First-principles data

[HISS] cassiterite (tin(IV) oxide), Ag dopant on a Sn site, μ_tot(q = +1) = 0 μB, μ_tot(q = 0) = 1 μB (remark: this method missed its lab check): (+/0) defect level above the top of the valence band = 1.18 eV, (+/0) defect level below the bottom of the conduction band = 2.87 eV
[DFT-HSE06] 4H-carborundum (space group No. 186), Mg dopant on a Si site complexed with a Si-on-C antisite defect, on the quasi-cubic site of C and the quasi-cubic site of Si, net spin 1 μB at charge -1 and 0 μB at charge -2 (remark: the pair isn't bound at some charges): (−/2−) defect level above the top of the valence band = 2.37 eV, (−/2−) defect level below the bottom of the conduction band = 0.77 eV
[G0W0@r2SCAN + r2SCAN+rVV10 relaxation energies] 2H-molybdenum(IV) selenide, Gd dopant on a Mo site (remark: a charge may not be stable; not converged with the cell's size; not checked against measurements; 4f levels left out): (2−/3−) defect level above the top of the valence band = 1.29 eV
[DFT-HSE06] bixbyite In2O3 (space group Ia-3), Sn on In's site next to interstitial O, in its lowest form at each charge (remark: not checked against measurements): (+/−) defect level above the top of the valence band = 2.07 eV, pressure coefficient of the energy separation from the VBM up to the (+1/-1) level = -3 meV/GPa, pressure coefficient of the energy separation from the (+1/-1) level up to the CBM = 40 meV/GPa
[DD-r2SCAN] cubic zinc monoselenide, Ag dopant on a Zn site, global-minimum configuration found for each charge state (remark: not checked against measurements): (0/−) defect level above the top of the valence band = 0.53 eV, pressure coefficient of the energy separation from the VBM up to the (0/-1) level = 3 meV/GPa, pressure coefficient of the energy separation from the (0/-1) level up to the CBM = 67 meV/GPa; vs measured: ZnSe (F-43m): defect level above the valence band 430 meV (for Ag, acceptor)
[DD-r2SCAN] wurtzite aluminium nitride, B dopant on an Al site complexed with a N vacancy defect, net magnetization 1 μB (q = -2), 0 μB (q = -3), metastable geometry for q = -2 (remark: it has rearranged away from the named sites; one charge is never the lowest (negative U); the same atoms are lower as another defect): (2−/3−) defect level above the top of the valence band = 5.58 eV, (2−/3−) defect level below the bottom of the conduction band = 1.07 eV
[DFT-HSE06] Si2CN4 (silicon carbodiimide nitride) (space group No. 41), Mo dopant on a Si site (remark: less sure for a partly filled d or f shell; a charge may not be stable; the carriers may be the host's own; the host's gap may be too narrow): (2−/3−) defect level above the top of the valence band = 5.67 eV, (2−/3−) defect level below the bottom of the conduction band = 0.11 eV
[DD-RSH-CAM] ordered AlSb0.75As0.25 (space group No. 215), Mn interstitial defect, alloy with an ordered atomic arrangement (remark: a lower state may be missing; spin-orbit coupling matters here, and is left out; a less sure level; may be too deep; less sure for a partly filled d or f shell; this method missed its lab check): (+/0) defect level above the top of the valence band = 1.43 eV, (+/0) defect level below the bottom of the conduction band = 0.04 eV
[DD-RSH-CAM] ordered Ga0.875Al0.125As (space group No. 216), Rh dopant on an Al site, alloy with an ordered atomic arrangement (remark: spin-orbit coupling matters here, and is left out; less sure for a partly filled d or f shell; a lower state may be missing; a charge may not be stable): (+/0) defect level above the top of the valence band = 0.55 eV, (+/0) defect level below the bottom of the conduction band = 1.16 eV, (0/−) defect level above the top of the valence band = 0.62 eV, (0/−) defect level below the bottom of the conduction band = 1.09 eV
[HISS] zinc-blende GaAs (space group F-43m), S on As's site next to interstitial H, net spin 0 μB at charge +2 and 1 μB at charge +1, in a metastable form at charge +1 (remark: one charge is never the lowest (negative U); the pair isn't bound at some charges; this method missed its lab check): (2+/+) defect level above the top of the valence band = 1.11 eV, (2+/+) defect level below the bottom of the conduction band = 0.61 eV
[DFT-HSE06] ordered In0.25Al0.75P (space group No. 215), Ba dopant on an Al site, alloy with an ordered atomic arrangement (remark: the host's gap may be too narrow; not checked against measurements): (2+/0) defect level above the top of the valence band = 0.33 eV, (2+/0) defect level below the bottom of the conduction band = 2.07 eV, (0/−) defect level above the top of the valence band = 0.92 eV, (0/−) defect level below the bottom of the conduction band = 1.48 eV
[DFT-r2SCAN] α-aluminum(III) oxide (space group No. 167), Mg dopant on an Al site complexed with an Y dopant on an Al site, global-minimum configuration found for each charge state (remark: its two charges lie on unlike sites or axes; not checked against measurements): (0/−) defect level above the top of the valence band = 0.53 eV, pressure coefficient of the energy separation from the VBM up to the (0/-1) level = 8 meV/GPa, pressure coefficient of the energy separation from the (0/-1) level up to the CBM = 42 meV/GPa
[DD-PBE0 on r2SCAN geometries] interstitial Pb solute atom in hydrogen-containing amorphous silicon nitride (SiN:H, 20% H), mean of per-cell minimum-energy sites (remark: not checked against measurements; the glass is a bond-switching model; the guest binds to a flaw of the glass in some cells): (4+/2+) defect level above the top of the valence band = 0.88 eV, (2+/0) defect level above the top of the valence band = 2.88 eV
[r2SCAN+rVV10 on r2SCAN geometries] an extra Pd atom in amorphous HfO2, mean over cells' lowest sites (remark: not checked against measurements; a learned potential made the glass; an electronic state is unsure): (0/−) defect level above the top of the valence band = 3.82 eV
[DFT-HSE06] diamond cubic Si (space group Fd-3m), Au on Si's site next to interstitial vanadium (V, which isn't a vacancy), in its lowest form at each charge (remark: the spin is unsure): (0/−) defect level above the top of the valence band = 0.73 eV, pressure coefficient of the energy separation from the VBM up to the (0/-1) level = -3 meV/GPa, pressure coefficient of the energy separation from the (0/-1) level up to the CBM = -15 meV/GPa
[DD-RSH-CAM] ordered Sc0.125Al0.875N (space group No. 8), Pt dopant on an Al site, ordered alloy, Wyckoff position 2a, coordinated by 4 N at an average distance of 1.91 Å (remark: spin-orbit coupling matters here, and is left out; less sure for a partly filled d or f shell): (−/2−) defect level above the top of the valence band = 3.85 eV, (−/2−) defect level below the bottom of the conduction band = 2.15 eV, (2−/3−) defect level above the top of the valence band = 4.50 eV, (2−/3−) defect level below the bottom of the conduction band = 1.50 eV
[DFT-HSE06] ordered Ga0.75Al0.25P (space group No. 215), Pb dopant on an Al site, alloy with an ordered atomic arrangement (remark: spin-orbit coupling matters here, and is left out; this method missed its lab check): (+/0) defect level above the top of the valence band = 1.79 eV, (+/0) defect level below the bottom of the conduction band = 0.49 eV
[DFT-r2SCAN] beta-gallium sesquioxide, Rh dopant on a Ga site, Ga site, CN = 6 (O), d_avg = 2.00 Å, M = 1 μB (q = +1), 0 μB (q = 0) (remark: this method missed its lab check): (+/0) defect level above the top of the valence band = 0.98 eV, (+/0) defect level below the bottom of the conduction band = 2.04 eV
[DD-RSH-CAM] Pb2ZrTiO6 (space group R3m), Er on Pb's site, on the 3a site with 9 O neighbours at a mean 2.77 Å (remark: this method missed its lab check; 4f levels left out): (+/0) defect level above the top of the valence band = 3.18 eV, (+/0) defect level below the bottom of the conduction band = 1.24 eV
[DD-RSH-CAM] ordered Mg0.5Zn0.5Se (space group No. 115), Y dopant on a Mg site, alloy with an ordered atomic arrangement (remark: a charge may not be stable; the carriers may be the host's own; this method missed its lab check): (+/−) defect level above the top of the valence band = 3.69 eV, (+/−) defect level below the bottom of the conduction band = 0.06 eV
[DFT-r2SCAN] tetragonal SrTiO3 (space group I4/mcm), Os on Ti's site, net spin 2 μB at charge +2 and 3 μB at charge +1 (remark: depends on the cell's size; may include a distortion of the host itself; this method missed its lab check): (2+/+) defect level above the top of the valence band = 0.86 eV, (2+/+) defect level below the bottom of the conduction band = 1.44 eV
[r2SCAN+rVV10 with HSE06 band edges] GaAlSb2 (space group P-4m2), H on Sb's site, an ordered alloy (remark: a charge may not be stable; spin-orbit coupling matters here, and is left out): (2+/0) defect level above the top of the valence band = 0.26 eV, (2+/0) defect level below the bottom of the conduction band = 0.83 eV
[G0W0@r2SCAN + r2SCAN relaxation energies] ordered Ga0.25Al0.75P (space group No. 215), As dopant on a Ga site, alloy with an ordered atomic arrangement (remark: not converged with the cell's size; not checked against measurements): (2+/+) defect level above the top of the valence band = 0.99 eV, (+/0) defect level above the top of the valence band = 1.45 eV
[dielectric-dependent range-separated hybrid r2SCAN] Nb-for-Sn substitution in a freestanding 1T-phase SnS2 monolayer (remark: such values missed their lab check): (+/0) defect level above the top of the valence band = 1.71 eV, (+/0) defect level below the bottom of the conduction band = 1.87 eV, ε(+1/0) vs. vacuum = -6.32 eV, (0/−) defect level above the top of the valence band = 2.52 eV, (0/−) defect level below the bottom of the conduction band = 1.06 eV, ε(0/-1) vs. vacuum = -5.50 eV